First-principles data

We ran GW (G₀W₀@r2SCAN) on CsRhS2 [#166] and found that its calculated energy band gap is 1.74 eV.
We ran GW (G₀W₀@LDA) on CHP5O3 [Cc] and found that its calculated energy band gap is 1.87 eV.
We ran AM05 on RuNiF6 [#148] (remark: doubtful: it includes the strain energy of another functional's geometry) and found that its formation energy is -1.70 eV per atom.
When Mn4FePtNi4 [#83] is calculated with PET-OMat-S (machine-learned potential), the second-order elastic constant C44 is 94.43 GPa, the Poisson's ratio (Hill) is 0.396, the longitudinal wave speed c_L in a polycrystal is 4.786 km s⁻¹, the polycrystalline transverse sound velocity is 1.989 km s⁻¹ and the θ_D from the mean sound velocity is 286.8 K.
We ran SOGGA on Mn4CoNi15 [P4/mmm] and found that its net spin moment is 1.13 μB/atom.
When InGa2Al3As6 [#156] is calculated with DFT-r2SCAN, the electron band mass is 0.16 m₀.
When MgZnO2 [#166] is calculated with r2SCAN+D3(BJ) (remark: doubtful: it includes the strain energy of another functional's geometry), the formation energy is -2.35 eV per atom.
We ran DFT-PBEsol on nickel titanium trioxide (NiTiO3) [#155] ((0001) in-plane biaxial strain of -4.5%, no out-of-plane cell relaxation) (remark: not the ground state; doubtful: the cell isn't fully relaxed) and found that its largest local spin magnetic moment μ_spin is 1.425 μB, its E(ε) − E(0) is 73.58 meV/atom and its average in-plane normal stress (+ tensile, − compressive) is -25.19 GPa. Measurements on unstrained NiTiO3 (R-3) find an ordered moment of 2.3 μB (for Ni, neutron diffraction).
When CSe2 [Pa-3] (at 1.5 GPa) is calculated with MS-PBEl, the electron band mass is 1.57 m₀.
We ran DFT-r2SCAN on WCoNi6 [#69] and found that its DOS near E_F (about ±0.2 eV) is 0.882 states/eV per atom, its spin polarization P close to the Fermi level is -32.43 % and its largest local spin magnetic moment μ_spin is 1.814 μB.
We ran PET-MAD-S 1.6 (machine-learned potential) on V7Mo2 [#12] (+1.5% (100) biaxial strain) and found that its E(ε) − E(0) is 4.779 meV/atom and its average in-plane normal stress (+ tensile, − compressive) is 3.656 GPa.
When Nb5Sn [Cmmm] is calculated with DFT-PBEsol (remark: without LO-TO splitting), the highest optical phonon frequency at Γ is 251 cm^-1.